Simulation summary

HSE06 on r²SCAN geometries run on a-In-Ga-O (cation ratio In:Ga = 1:5), O atom (bonded to 3 Ga; 2.78 Å from the defect) at an O vacancy (charge 0; the missing O was bonded to 1 In and 2 Ga; nearest metals Ga at 1.4 Å, In at 1.7 Å, Ga at 2.6 Å, Ga at 3.5 Å and Ga at 3.5 Å) (remark: such values missed their lab check; a learned potential made the glass; includes a lasting rearrangement of the glass) finished: quadrupole coupling C_Q of ¹⁷O = 4.83 MHz
LAK on r²SCAN geometries run on amorphous In-Ga oxide (In:Ga = 2:1), O atom (bonded to 3 In and 1 Ga; 2.75 Å from the defect) at an O vacancy (charge +2; the missing O was bonded to 4 In; nearest metals In at 2.3 Å, In at 2.4 Å, In at 2.5 Å, In at 2.8 Å and In at 3.0 Å) (remark: such values missed their lab check; a learned potential made the glass) finished: quadrupole coupling C_Q of ¹⁷O = -2.67 MHz
HSE06 on r²SCAN geometries run on In2O3 in the amorphous state, O atom (bonded to 4 In; 3.85 Å from the defect) at interstitial H (charge +1; as a hydroxyl; nearest metals In at 2.4 Å, In at 2.7 Å, In at 2.8 Å, In at 2.9 Å and In at 3.7 Å) (remark: such values missed their lab check; a learned potential made the glass) finished: quadrupole coupling C_Q of ¹⁷O = 3.36 MHz
LAK on r²SCAN geometries run on amorphous In-Ga-Zn oxide (In:Ga:Zn = 3:1:1), O atom (bonded to 2 In, 1 Ga and 1 Zn; 2.76 Å from the defect) at interstitial H (charge -1; as H on metal; nearest metals Zn at 1.7 Å, In at 1.8 Å, Zn at 2.8 Å, Ga at 3.1 Å and In at 3.2 Å) (remark: such values missed their lab check; a learned potential made the glass; usually not the lowest form at this charge) finished: quadrupole coupling C_Q of ¹⁷O = 2.32 MHz
LAK on r²SCAN geometries run on amorphous In-Zn oxide (In:Zn = 5:1), O atom (bonded to 3 In at 2.05 to 2.06 Å), defect-free, quenched sample 5 (remark: such values missed their lab check; a learned potential made the glass) finished: quadrupole coupling C_Q of ¹⁷O = 4.86 MHz
r²SCAN with semicore states run on amorphous In-Ga-Zn oxide (In:Ga:Zn = 2:1:1), O atom (bonded to 1 In and 2 Ga at 1.83 to 2.16 Å), defect-free, quenched sample 8 (remark: such values missed their lab check; a learned potential made the glass) finished: quadrupole coupling C_Q of ¹⁷O = 4.48 MHz
LAK on r²SCAN geometries run on a-In-Zn-O (cation ratio In:Zn = 1:2), O atom (bonded to 2 In and 2 Zn at 2.01 to 2.19 Å), defect-free, melt-quenched sample 7 (remark: such values missed their lab check; a learned potential made the glass; the sign means little, as η is near 1) finished: quadrupole coupling C_Q of ¹⁷O = -3.08 MHz
LAK on r²SCAN geometries run on a-In-Ga-O (cation ratio In:Ga = 3:1), O atom (bonded to 3 In and 1 Ga at 1.89 to 2.41 Å), defect-free, melt-quenched sample 8 (remark: such values missed their lab check; a learned potential made the glass) finished: quadrupole coupling C_Q of ¹⁷O = -2.24 MHz
DFT (r2SCAN) run on a-In-Ga-O (cation ratio In:Ga = 1:1), O atom (of a hydroxyl; neighbours In at 2.11 Å (which has 5 O), In at 2.12 Å (6 O); H at 0.973 Å; 0.97 Å from the defect) at interstitial H (charge +1; as a hydroxyl; nearest metals In at 2.7 Å, In at 2.7 Å, In at 2.8 Å, Ga at 3.0 Å and Ga at 3.4 Å) (remark: such values missed their lab check; a learned potential made the glass; the sign means little, as η is near 1) finished: quadrupole coupling C_Q of ¹⁷O = -5.61 MHz, field-gradient asymmetry η = 0.91
LAK on r²SCAN geometries run on amorphous oxide with a metal composition of In:Ga:Zn = 10:1:1, O atom (bonded to 2 In, 1 Ga and 1 Zn; 3.37 Å from the defect) at an O vacancy (charge 0; the missing O was bonded to 3 In and 1 Ga; nearest metals Ga at 1.5 Å, In at 2.2 Å, In at 2.2 Å, In at 2.8 Å and In at 3.6 Å) (remark: such values missed their lab check; a learned potential made the glass; the structure isn't a minimum in HSE06; includes a lasting rearrangement of the glass) finished: quadrupole coupling C_Q of ¹⁷O = 1.74 MHz
LAK on r²SCAN geometries run on a-Ga-Zn-O (cation ratio Ga:Zn = 2:1), O atom (bonded to 3 Ga and 1 Zn at 1.89 to 2.41 Å), defect-free, melt-quenched sample 7 (remark: such values missed their lab check; a learned potential made the glass) finished: quadrupole coupling C_Q of ¹⁷O = 3.28 MHz
DFT (r2SCAN) run on amorphous In-Zn oxide (In:Zn = 2:1), O atom (bonded to 4 In; 2.80 Å from the defect) at an O vacancy (charge 0; the missing O was bonded to 3 In; nearest metals In at 1.7 Å, In at 2.1 Å, In at 3.4 Å, In at 3.6 Å and In at 3.8 Å) (remark: such values missed their lab check; a learned potential made the glass; it may ionize in a larger cell) finished: quadrupole coupling C_Q of ¹⁷O = 1.12 MHz, field-gradient asymmetry η = 0.85
LAK on r²SCAN geometries run on amorphous oxide with a metal composition of In:Ga:Zn = 1:3:6, O atom (bonded to 1 In, 1 Ga and 1 Zn; 3.07 Å from the defect) at an O vacancy holding one H (charge -1; as H on metal; the missing O was bonded to 1 In, 1 Ga and 2 Zn; nearest metals Zn at 1.5 Å, Ga at 1.7 Å, Zn at 2.0 Å, In at 2.6 Å and Ga at 3.5 Å) (remark: such values missed their lab check; a learned potential made the glass; metals trap two of the electrons, and in HSE06 such forms are almost never as stable as charge +1; the sign means little, as η is near 1) finished: quadrupole coupling C_Q of ¹⁷O = 3.98 MHz
r²SCAN with semicore states run on amorphous oxide with a metal composition of In:Ga:Zn = 4:1:1, O atom (bonded to 3 In and 1 Ga at 1.93 to 2.26 Å), defect-free, melt-quenched sample 5 (remark: such values missed their lab check; a learned potential made the glass) finished: quadrupole coupling C_Q of ¹⁷O = -2.34 MHz
HSE06 on r²SCAN geometries run on amorphous oxide with a metal composition of In:Ga:Zn = 2:1:2, O atom (bonded to 2 In, 1 Ga and 1 Zn; 3.21 Å from the defect) at an O vacancy with one H 2.3 Å away (charge -1; as H on metal; the missing O was bonded to 2 In and 1 Zn; the metals nearest to the vacant site are In at 1.6 Å, In at 1.8 Å, Zn at 2.3 Å, Zn at 2.8 Å and Zn at 3.3 Å) (remark: such values missed their lab check; a learned potential made the glass; metals trap two of the electrons, and in HSE06 such forms are almost never as stable as charge +1) finished: quadrupole coupling C_Q of ¹⁷O = 3.22 MHz
HSE06 on r²SCAN geometries run on a-Ga-Zn-O (cation ratio Ga:Zn = 1:5), O atom (of a hydroxyl; neighbours Ga at 1.86 Å (which has 4 O), Zn at 2.05 Å (4 O); H at 0.983 Å; 0.98 Å from the defect) at interstitial H (charge -1; as a hydroxyl; nearest metals Ga at 2.4 Å, Zn at 2.4 Å, Zn at 2.8 Å, Zn at 3.0 Å and Zn at 3.1 Å) (remark: such values missed their lab check; a learned potential made the glass; metals trap two of the electrons, and in HSE06 such forms are almost never as stable as charge +1; includes a lasting rearrangement of the glass) finished: quadrupole coupling C_Q of ¹⁷O = -5.84 MHz, field-gradient asymmetry η = 0.49
HSE06 on r²SCAN geometries run on a-Ga-Zn-O (cation ratio Ga:Zn = 1:1), O atom (bonded to 1 Ga and 3 Zn; 3.36 Å from the defect) at interstitial H (charge -1; as a hydroxyl; nearest metals Ga at 2.5 Å, Zn at 2.6 Å, Zn at 2.8 Å, Zn at 2.8 Å and Ga at 3.1 Å) (remark: such values missed their lab check; a learned potential made the glass; metals trap two of the electrons; includes a lasting rearrangement of the glass) finished: quadrupole coupling C_Q of ¹⁷O = 3.88 MHz
HSE06 on r²SCAN geometries run on a-Ga-Zn-O (cation ratio Ga:Zn = 1:2), O atom (bonded to 4 Zn; 2.69 Å from the defect) at interstitial H (charge -1; as a hydroxyl; nearest metals Zn at 2.4 Å, Zn at 2.5 Å, Zn at 2.6 Å, Zn at 2.6 Å and Ga at 3.2 Å) (remark: such values missed their lab check; a learned potential made the glass; metals trap two of the electrons, and in HSE06 such forms are almost never as stable as charge +1; includes a lasting rearrangement of the glass; the sign means little, as η is near 1) finished: quadrupole coupling C_Q of ¹⁷O = -2.91 MHz
r²SCAN with semicore states run on amorphous oxide with a metal composition of In:Ga:Zn = 2:3:1, O atom (bonded to 2 Ga and 1 Zn at 1.85 to 2.11 Å), defect-free, melt-quenched sample 3 (remark: such values missed their lab check; a learned potential made the glass) finished: quadrupole coupling C_Q of ¹⁷O = 5.12 MHz
LAK on r²SCAN geometries run on a-In-Zn-O (cation ratio In:Zn = 1:5), O atom (bonded to 2 In and 1 Zn; 3.19 Å from the defect) at an O vacancy holding two H (charge 0; as two H on metals; the missing O was bonded to 2 In and 2 Zn; nearest metals Zn at 1.9 Å, In at 2.2 Å, In at 2.5 Å, Zn at 2.7 Å and Zn at 3.6 Å) (remark: such values missed their lab check; a learned potential made the glass) finished: quadrupole coupling C_Q of ¹⁷O = 4.66 MHz
LAK on r²SCAN geometries run on amorphous oxide with a metal composition of In:Ga:Zn = 3:2:1, O atom (neighbours In at 2.07 Å (which has 6 O), In at 2.16 Å (6 O), In at 2.18 Å (6 O); 2.43 Å from the defect) at an O vacancy holding one H (charge -1; as H on metal; the missing O was bonded to 2 In and 1 Ga; nearest metals Ga at 1.7 Å, In at 1.8 Å, In at 2.2 Å, Ga at 3.1 Å and Ga at 3.4 Å) (remark: such values missed their lab check; a learned potential made the glass; it may ionize in a larger cell; metals trap two of the electrons, and in HSE06 such forms are almost never as stable as charge +1) finished: quadrupole coupling C_Q of ¹⁷O = 4.57 MHz, field-gradient asymmetry η = 0.15
LAK on r²SCAN geometries run on amorphous InGaZnO4 (cooled at 3 K/ps), O atom (bonded to 1 In and 3 Zn; 3.78 Å from the defect) at an O vacancy (charge 0; the missing O was bonded to 2 In and 2 Zn; nearest metals In at 1.9 Å, In at 1.9 Å, Zn at 2.2 Å, Zn at 2.3 Å and Ga at 3.4 Å) (remark: such values missed their lab check; a learned potential made the glass) finished: quadrupole coupling C_Q of ¹⁷O = -2.91 MHz
DFT (r2SCAN) run on amorphous oxide with a metal composition of In:Ga:Zn = 1:3:2, O atom (bonded to 1 In and 2 Ga; 2.43 Å from the defect) at interstitial H (charge -1; as a hydroxyl; nearest metals Ga at 2.4 Å, Ga at 2.7 Å, Ga at 2.7 Å, In at 2.7 Å and In at 2.8 Å) (remark: such values missed their lab check; a learned potential made the glass; metals trap two of the electrons, and in HSE06 such forms are almost never as stable as charge +1) finished: quadrupole coupling C_Q of ¹⁷O = 4.41 MHz, field-gradient asymmetry η = 0.26
DFT (r2SCAN) run on a-In-Zn-O (cation ratio In:Zn = 1:3), O atom (bonded to 3 In and 1 Zn; 3.97 Å from the defect) at an O vacancy holding one H (charge -1; as H on metal; the missing O was bonded to 2 In and 1 Zn; nearest metals Zn at 1.9 Å, In at 2.1 Å, In at 2.2 Å, Zn at 2.6 Å and Zn at 2.9 Å) (remark: such values missed their lab check; a learned potential made the glass; it may ionize in a larger cell; metals trap two of the electrons, and in HSE06 such forms are almost never as stable as charge +1) finished: quadrupole coupling C_Q of ¹⁷O = -1.62 MHz, field-gradient asymmetry η = 0.46
HSE06 on r²SCAN geometries run on amorphous oxide with a metal composition of In:Ga:Zn = 1:1:4, O atom (bonded to 2 In and 2 Zn; 3.79 Å from the defect) at interstitial H (charge -1; as a hydroxyl; nearest metals Ga at 2.5 Å, Zn at 2.6 Å, Zn at 2.6 Å, Zn at 2.9 Å and Ga at 2.9 Å) (remark: such values missed their lab check; a learned potential made the glass; it may ionize in a larger cell; metals trap two of the electrons, and in HSE06 such forms are almost never as stable as charge +1) finished: quadrupole coupling C_Q of ¹⁷O = -2.34 MHz
HSE06 on r²SCAN geometries run on a-In-Zn-O (cation ratio In:Zn = 1:1), O atom (bonded to 4 Zn; 3.52 Å from the defect) at an O vacancy (charge +2; the missing O was bonded to 1 In and 3 Zn; nearest metals In at 1.9 Å, Zn at 2.2 Å, Zn at 2.6 Å, Zn at 3.0 Å and Zn at 3.3 Å) (remark: such values missed their lab check; a learned potential made the glass; includes a lasting rearrangement of the glass) finished: quadrupole coupling C_Q of ¹⁷O = 2.34 MHz
LAK on r²SCAN geometries run on amorphous In-Ga-Zn oxide (In:Ga:Zn = 2:1:3), O atom (bonded to 3 In and 1 Zn; 3.22 Å from the defect) at an O vacancy holding one H (charge -1; as H on metal; the missing O was bonded to 2 In, 1 Ga and 1 Zn; nearest metals In at 2.0 Å, In at 2.2 Å, Zn at 2.5 Å, Ga at 3.0 Å and Zn at 3.1 Å) (remark: such values missed their lab check; a learned potential made the glass; metals trap two of the electrons, and in HSE06 such forms are almost never as stable as charge +1) finished: quadrupole coupling C_Q of ¹⁷O = 2.55 MHz
r²SCAN with semicore states run on amorphous oxide with a metal composition of In:Ga:Zn = 5:1:3, O atom (bonded to 2 In and 2 Zn at 2.01 to 2.23 Å), defect-free, melt-quenched sample 5 (remark: such values missed their lab check; a learned potential made the glass) finished: quadrupole coupling C_Q of ¹⁷O = 2.91 MHz
r²SCAN with semicore states run on Ga2O3 in the amorphous state, O atom (bonded to 3 Ga at 1.84 to 2.02 Å), defect-free, melt-quenched sample 5 (remark: such values missed their lab check; a learned potential made the glass) finished: quadrupole coupling C_Q of ¹⁷O = 5.86 MHz
DFT (r2SCAN) run on amorphous In-Ga-Zn oxide (In:Ga:Zn = 1:2:1), O atom (bonded to 1 In and 2 Ga; 3.81 Å from the defect) at interstitial H (charge -1; as a hydroxyl; nearest metals In at 2.7 Å, In at 2.9 Å, Ga at 3.1 Å, Ga at 3.2 Å and In at 3.2 Å) (remark: such values missed their lab check; a learned potential made the glass; metals trap two of the electrons, and in HSE06 such forms are almost never as stable as charge +1; includes a lasting rearrangement of the glass) finished: quadrupole coupling C_Q of ¹⁷O = 4.66 MHz, field-gradient asymmetry η = 0.49
DFT (r2SCAN) run on amorphous oxide with a metal composition of In:Ga:Zn = 1:1:2, O atom (bonded to 1 Ga and 2 Zn; 3.71 Å from the defect) at an O vacancy with one H 4.3 Å away (charge -1; as H on metal; the missing O was bonded to 2 In and 2 Zn; the metals nearest to the vacant site are In at 1.7 Å, Zn at 1.9 Å, Zn at 2.0 Å, Zn at 2.6 Å and Zn at 3.3 Å) (remark: such values missed their lab check; a learned potential made the glass; it may ionize in a larger cell; metals trap two of the electrons, and in HSE06 such forms are almost never as stable as charge +1; includes a lasting rearrangement of the glass) finished: quadrupole coupling C_Q of ¹⁷O = 4.28 MHz, field-gradient asymmetry η = 0.71
HSE06 on r²SCAN geometries run on amorphous oxide with a metal composition of In:Ga:Zn = 5:1:6, O atom (bonded to 3 In; 2.87 Å from the defect) at an O vacancy (charge +2; the missing O was bonded to 3 In and 1 Ga; nearest metals In at 2.4 Å, In at 2.5 Å, Ga at 2.6 Å, In at 2.8 Å and Zn at 3.4 Å) (remark: such values missed their lab check; a learned potential made the glass) finished: quadrupole coupling C_Q of ¹⁷O = -5.26 MHz